First-principles data

## ordered Hf0.125Zr0.875 in P-6m2, #187
DFT-r2SCAN results
volume: 23.3 Å³/atom

## TaMoN in P4/nmm, #129
r²SCAN, quasi-harmonic to first order results
mean linear thermal expansion at 300 K by r2SCAN: 5.2 10⁻⁶/K
mean linear thermal expansion from 300 to 1000 K by r2SCAN: 6.05 10⁻⁶/K
mean Grüneisen parameter at 300 K by r2SCAN: 1.80
thermal pressure coefficient at 300 K by r2SCAN: 4.95 MPa/K

## Cd5TeS4 in I-4, temperature: 600, bands: hse06, carriers: electrons, doping: 19
strained cells' stresses (r²SCAN) results
longitudinal modulus, as AMSET was given it: 77 GPa

## MoN in P63/mmc, #194
DFT-r2SCAN results
net magnetic moment: 0.00 μB/atom

## Hf5Si4 in P41212, (102) surface
DFT-r2SCAN results
surface energy: 2.17 J/m2

## CuAu-ordered GaAs0.5P0.5
fully quasi-harmonic phonons in HSE06 (with r²SCAN's k-mesh correction) results
mean linear thermal expansion at 300 K in the full quasi-harmonic approximation by HSE06: 5.6 10⁻⁶/K
measured: GaAs0.5P0.5 (alloy, F-43m): linear thermal expansion coefficient = 5.91 10⁻⁶/K (lattice constant measurements)

## β-NaFeO2-type MgSiN2, temperature: 300
DFT-HSE06 results
lattice thermal conductivity in its best direction at 300 K by the Boltzmann equation in HSE06: 61.40 W/(m K)
mean lattice thermal conductivity with one isotope of each element at 300 K by the Boltzmann equation in HSE06: 60.74 W/(m K)
share of the heat-carrying phonons' scattering that is by four-phonon collisions at 300 K by the Boltzmann equation in HSE06: 2.1 %
free path beyond which half of the heat is carried at 300 K by the Boltzmann equation in HSE06: 213.5 nm
lattice thermal conductivity along a at 300 K by the Boltzmann equation in HSE06: 53.72 W/(m K)
lattice thermal conductivity along b at 300 K by the Boltzmann equation in HSE06: 61.40 W/(m K)
measured: thermal conductivity = 23 W/(m K) (ceramic, 300 K)

## TiMoN2 in Pmmn, #59
r²SCANh results
formation energy: -1.20 eV/atom